DFT results

Crystal  Space group  Method  Volume [A^3/atom]
Y2Zn2Te  P-6m2  PBEsol  23.5
V2RhC  R-3m  PET-OMat-S (machine-learned potential)  11.6